Simulation summary

PBEsol ΔSCF on r2SCAN+rVV10 geometries run on uncovered (0001) face of ruthenium, C atom (bonded to 2 H, N and C; C-N 1.47 Å, C-C 1.52 Å; one of 3 alike) of intact adsorbed Hf(NEtMe)4, adsorption density 0.63 nm⁻² (remark: not checked against measurements) finished: core-level C 1s binding-energy shift (relative to C bonded to 2 H, N and C in gaseous Hf(NEtMe)4, after adding the adsorbate-free surface's work function) = -0.33 eV
harmonic transition-state theory on rev-vdW-DF2 run on reaction Rh(CH₃C(O)CC(CH₃)O)* → Rh* + CH₃C(O)CC(CH₃)O* on Al/Rh-terminated RhAl(110) (remark: this method missed its lab check on barriers) finished: log10 of the forward rate constant in s⁻¹ (200 °C) = 10.5, log10 of the forward rate constant in s⁻¹ (300 °C) = 11.0, log10 of the forward rate constant in s⁻¹ (400 °C) = 11.3, log10 of the backward rate constant in s⁻¹ (300 °C, per site at unit coverages) = 11.3
r2SCAN+rVV10 run on 12-cation-layer unsupported (110) slab of anatase TiO₂ (space group I41/amd), each surface carrying 1 added H₂O per 25 Å² (remark: not checked against measurements; these methods wrongly put other TiO2 phases below rutile) finished: energy relative to the bulk rutile (P42/mnm) phase and free H2O at 0 K = 124.2 meV per cation, energy of the crystal that it was cut from relative to the bulk rutile (P42/mnm) phase = -4.3 meV per cation
LAK on r2SCAN geometries run on InGaZnO₄ in the amorphous state, In atom (bonded to 4 O; to 5 O without the defect; 2.59 Å from the defect) at an O vacancy (charge 0; the missing O was bonded to 2 In and 2 Ga; nearest metals In at 1.6 Å, Ga at 2.0 Å, Ga at 2.4 Å, In at 2.6 Å and Zn at 2.9 Å) (remark: such values missed their lab check, which had only other elements; a learned potential made the glass) finished: quadrupole coupling C_Q of ¹¹⁵In = 132 MHz
rev-vdW-DF2 run on dissociation of adsorbed Al(CH₃)₃F into Al(CH₃)₃* and F* on Al-terminated RuAl(100) (remark: this method missed its lab check) finished: activation barrier from the adsorbed reactant = 0.44 eV
harmonic transition-state theory on RPBE//rev-vdW-DF2 run on the reaction CNH2* → CNH* + H* on W(110) finished: log10 of the forward rate constant in s⁻¹ (200 °C) = 3.5, log10 of the forward rate constant in s⁻¹ (300 °C) = 5.3, log10 of the forward rate constant in s⁻¹ (400 °C) = 6.6, log10 of the backward rate constant in s⁻¹ (300 °C, per site at unit coverages) = -0.2
DD-r2SCAN run on monoclinic HfO₂, Cu–N defect pair (Cuᵢ–N_{O}), lowest-energy structure taken separately for each charge (remark: not checked against measurements) finished: relaxation volume (charge +2, Fermi level at the valence band top) = 6.6 Å³, relaxation volume (charge +2, Fermi level at the conduction band bottom) = 9.1 Å³, slope of the formation energy with tensile biaxial strain in the (001) plane (charge +2, Fermi level at the valence band top) = -170 meV/%, slope of the formation energy with tensile strain under uniaxial stress along [100] (charge +2, Fermi level at the valence band top) = -54 meV/%
DFT (PBEsol) run on Cu_ML/Rh(111) (pseudomorphic) (remark: the added element's arrangement is assumed) finished: d-band centre of top-layer Cu relative to the Fermi level = -2.11 eV
ωB97M-V/SMD//B3LYP-D4 run on the aqueous cleavage of the Si-Si bond of Si(SiH3)2(OH)-SiH3 (a cluster model of silicon) by HF, 4 further explicit waters, etchant at 1 mol/L, associative path (remark: this method missed its lab check; the change with temperature is unreliable) finished: Gibbs energy barrier at 80 °C (largest rise from the reactants or any minimum reached first) = 101.3 kJ/mol, log10 of the Eyring rate per bond in s⁻¹ (80 °C, 1 mol/L of etchant) = -2.1
RPA@PBEsol//r2SCAN+rVV10 run on HCl on the hydroxylated (0001) face of alpha-phase Al₂O₃ bearing 15.3 bridging OH nm⁻², intact molecule, surface coverage 0.73 nm^-2 (remark: not checked against measurements; at best metastable, as a reacted form is lower in r2SCAN+rVV10) finished: adsorption energy (negative if bound) = -0.25 eV
HSE06 ΔSCF run on Al2O3 on Al0.25Ga0.75N(0001), added F atom (bonded to 2 Al at 1.69 to 2.01 Å with an angle of 142°; 1.4 Å into the amorphous Al2O3 from the interface at the N face (000-1) of Al0.25Ga0.75N) at an O vacancy with added 2 F (charge 0; 1.2 Å into the amorphous Al2O3 from the interface at the N face (000-1) of Al0.25Ga0.75N) in a stack (remark: atoms' shifts narrowly missed their lab check; one small model of the interface; the glass has partly ordered) finished: core-level F 1s binding energy (from the valence band maximum of Al0.25Ga0.75N, calibrated to one measured line) = 684.39 eV
HISS run on missing O atom near the interface of noncrystalline Al₂O₃ with the β-Ga₂O₃(2̄01) surface, 1.1 Å into the β-Ga2O3 from interface 1, total charge +1, reaction: H in the O vacancy → the vacancy + H on a nearby anion (remark: one path at one site in one model; the products have a lower arrangement; not checked against measurements) finished: reverse barrier = 0.44 eV, reaction energy (final less initial state) = 1.33 eV